First-principles data

rhombohedral MoW3O6 (R3, No. 146) was studied in HSE06 hybrid DFT (remark: doubtful: it includes the strain energy of another functional's geometry), where its mixing enthalpy with respect to R-3c Mo2O3 and R-3c W2O3 equals -8.474 meV per atom.